Compound	Case	Functional	Remark	Smallest pseudocubic lattice constant [Å]	Intermediate edge length of the pseudocubic cell [Å]	Maximum pseudocubic lattice parameter [Å]
Fe-doped monoclinic Hf0.5Zr0.5O2 (P21/c) with Fe on 6.25% of cation sites and charge-compensating vacancies on 1.56% of O sites	σ = 0, single SQS configuration, Hf15Zr15Fe2O63	hybrid DFT (HSE06)	not checked against measurements	5.136	5.165	5.307
monoclinic (P21/c) HfO2 with Ni on 6.25% of the cation sites and compensating vacancies on 3.12% of the O sites	stress-free, one quasi-random Hf30Ni2O62 cell	DFT (r2SCAN)	not checked against measurements	5.119	5.160	5.296
Lu-doped monoclinic Hf0.5Zr0.5O2 (P21/c) with Lu on 12.5% of cation sites and charge-compensating vacancies on 3.12% of O sites	σ = 0, single SQS configuration, Hf14Zr14Lu4O62	hybrid DFT (HSE06)	not checked against measurements	5.186	5.193	5.339
non-polar orthorhombic (Pbcn) Hf0.5Zr0.5O2 with Ti on 37.5% of the cation sites	stress-free, one quasi-random Ti12Hf10Zr10O64 cell	DFT (PBEsol)	not checked against measurements	4.806	5.070	5.622
monoclinic (P21/c) Hf0.25Zr0.75O2 with Ba on 6.25% of the cation sites and compensating vacancies on 3.12% of the O sites	stress-free, one quasi-random Zr23Hf7Ba2O62 cell	DFT (PBEsol)	not checked against measurements	5.105	5.266	5.295
yttrium–scandium co-doped tetragonal Hf0.5Zr0.5O2 (P42/nmc), on 6.25% and 6.25% of cation sites respectively, with 3.12% of O sites vacant as compensation	σ = 0, single SQS configuration, Hf14Zr14Y2Sc2O62	DFT (r2SCAN)	not checked against measurements	5.098	5.098	5.164
polar orthorhombic (Pca21) HfO2 with Ti on 6.25% of the cation sites	clamped to the polar phase's (111) plane at 0% biaxial strain, in its own lowest orientation, one quasi-random Hf30Ti2O64 cell	DFT (LDA)	not checked against measurements	4.955	4.979	5.172
Y/Ta co-substituted HfO2 (monoclinic, P21/c) with cation fractions of 6.25% and 6.25%, respectively	-2% biaxial strain relative to the polar phase's (001) plane, lowest-energy orientation for this phase, one Hf28Y2Ta2O64 SQS cell	DFT (LDA)	not checked against measurements	4.889	5.085	5.302
antipolar o-ZrO2 (Pbca) with 3.12% Ca cation substitution compensated by 1.56% vacancies on the O sublattice	-3% biaxial strain relative to the polar phase's (001) plane, lowest-energy orientation for this phase, one Zr31CaO63 SQS cell	DFT (LDA)	not checked against measurements	4.869	5.058	5.266
P42/nmc tetragonal Hf0.5Zr0.5O2 containing 3.12% gallium and 3.12% tantalum on the metal sites	σ = 0, single SQS configuration, Hf15Zr15GaTaO64	DFT (r2SCAN)	not checked against measurements	5.069	5.070	5.220
cobalt-doped tetragonal ZrO2 (space group P42/nmc) with Co on 6.25% of its cation sites and compensating vacancies on 3.12% of its O sites	σ = 0, single SQS configuration, Zr30Co2O62	DFT (LDA)	not checked against measurements	5.026	5.029	5.085
Tb-doped monoclinic ZrO2 (P21/c) with Tb on 6.25% of cation sites and charge-compensating vacancies on 1.56% of O sites	σ = 0, single SQS configuration, Zr30Tb2O63	DFT (LDA)	not checked against measurements	5.124	5.185	5.272
tetragonal (P42/nmc) ZrO2 with Ti on 3.12% of the cation sites	stress-free, one quasi-random Zr31TiO64 cell	r2SCAN+rVV10	not checked against measurements	5.077	5.077	5.199
Hf0.5Zr0.5O2:Ti (Pca2₁, Ti on 6.25% of cation sites)	0% biaxial strain relative to the polar phase's (111) plane, lowest-energy orientation for this phase, one Hf15Zr15Ti2O64 SQS cell	DFT (r2SCAN)	not checked against measurements	5.029	5.062	5.266
ZrO2:Ti (Pca2₁, Ti on 6.25% of cation sites)	+1% biaxial strain relative to the polar phase's (111) plane, lowest-energy orientation for this phase, one Zr30Ti2O64 SQS cell	DFT (PBEsol)	not checked against measurements	5.046	5.067	5.282
antipolar o-HfO2 (Pbca) with 6.25% Al cation substitution compensated by 1.56% vacancies on the O sublattice	-2% biaxial strain relative to the polar phase's (111) plane, lowest-energy orientation for this phase, one Hf30Al2O63 SQS cell	DFT (LDA)	not checked against measurements	4.907	4.937	5.112
polar orthorhombic ZrO2 (space group Pca2₁)	film constrained in plane to the (111) net of the polar phase, biaxially strained by -3%, in its own energetically favored orientation	r2SCAN+rVV10	not checked against measurements	5.017	5.029	5.199
gallium-doped tetragonal Hf0.5Zr0.5O2 (space group P42/nmc) with Ga on 6.25% of its cation sites and compensating vacancies on 1.56% of its O sites	0% biaxial strain relative to the polar phase's (111) plane, lowest-energy orientation for this phase, one Hf15Zr15Ga2O63 SQS cell	DFT (LDA)	not checked against measurements; the tetragonal cell is distorted, and is tetragonal only on average	5.008	5.018	5.114
Lu-doped monoclinic Hf0.5Zr0.5O2 (P21/c) with Lu on 6.25% of cation sites and charge-compensating vacancies on 1.56% of O sites	σ = 0, single SQS configuration, Hf15Zr15Lu2O63	DFT (LDA)	not checked against measurements	5.087	5.159	5.243
tetragonal (P42/nmc) HfO2	clamped to the polar phase's (001) plane at +1% biaxial strain, in its own lowest orientation	DFT (PBEsol)	not checked against measurements	5.022	5.068	5.281
Be-doped monoclinic ZrO2 (P21/c) with Be on 3.12% of cation sites and charge-compensating vacancies on 1.56% of O sites	+2% biaxial strain relative to the polar phase's (111) plane, lowest-energy orientation for this phase, one Zr31BeO63 SQS cell	DFT (r2SCAN)	not checked against measurements	4.976	5.158	5.353
antipolar orthorhombic (Pbca) ZrO2 with Si on 12.5% of the cation sites, with the dopants filling adjacent cation planes in turn, normal to the polar phase's c axis	σ = 0, Zr28Si4O64 supercell	DFT (PBEsol)	not checked against measurements	5.012	5.042	5.215
antipolar o-Hf0.5Zr0.5O2 (Pbca) with 18.8% Ga cation substitution compensated by 4.69% vacancies on the O sublattice	σ = 0, single SQS configuration, Hf13Zr13Ga6O61	r2SCAN+rVV10	not checked against measurements	4.998	5.042	5.176
P21/c Hf0.5Zr0.5O2	+2% biaxial strain relative to the polar phase's (101) plane, lowest-energy orientation for this phase, one Hf16Zr16O64 SQS cell	DFT (r2SCAN)	not checked against measurements	5.020	5.134	5.152
tetragonal (P42/nmc) ZrO2 with Al on 3.12% of the cation sites, Sc on 3.12% of the cation sites and compensating vacancies on 1.56% of the O sites	stress-free, one quasi-random Zr30AlScO63 cell	hybrid DFT (HSE06)	not checked against measurements	5.067	5.067	5.177
monoclinic (P21/c) HfO2 with Zr on 25% of the cation sites, with the dopants filling adjacent cation planes in turn, normal to the polar phase's b axis	stress-free, Hf24Zr8O64 cell	DFT (r2SCAN)	-	5.124	5.192	5.303
yttrium-doped tetragonal ZrO2 (space group P42/nmc) with Y on 6.25% of its cation sites and compensating vacancies on 1.56% of its O sites	σ = 0, single SQS configuration, Zr30Y2O63	hybrid DFT (HSE06)	not checked against measurements	5.090	5.096	5.180
Ce-doped monoclinic HfO2 (P21/c) with 6.25% of cation sites substituted	+1% biaxial strain relative to the polar phase's (111) plane, lowest-energy orientation for this phase, one Hf30Ce2O64 SQS cell	r2SCAN+rVV10	not checked against measurements; the monoclinic phase is strongly distorted	5.078	5.196	5.434
Ba-doped monoclinic ZrO2 (P21/c) with Ba on 3.12% of cation sites and charge-compensating vacancies on 1.56% of O sites	+2% biaxial strain relative to the polar phase's (111) plane, lowest-energy orientation for this phase, one Zr31BaO63 SQS cell	r2SCAN+rVV10	not checked against measurements	4.987	5.157	5.351
scandium-doped tetragonal HfO2 (space group P42/nmc) with Sc on 18.8% of its cation sites and compensating vacancies on 4.69% of its O sites	σ = 0, single SQS configuration, Hf26Sc6O61	r2SCAN+rVV10	not checked against measurements; the tetragonal cell is distorted, and is tetragonal only on average; nearer to cubic than to tetragonal	5.062	5.066	5.081
erbium-doped tetragonal Hf0.5Zr0.5O2 (space group P42/nmc) with Er on 6.25% of its cation sites and compensating vacancies on 1.56% of its O sites	0% biaxial strain relative to the polar phase's (111) plane, lowest-energy orientation for this phase, one Hf15Zr15Er2O63 SQS cell	DFT (LDA)	not checked against measurements	5.028	5.043	5.110
monoclinic (P21/c) ZrO2 with Y on 6.25% of the cation sites and Ta on 6.25% of the cation sites	clamped to the polar phase's (001) plane at -2% biaxial strain, in its own lowest orientation, one quasi-random Zr28Y2Ta2O64 cell	DFT (r2SCAN)	not checked against measurements	4.978	5.184	5.406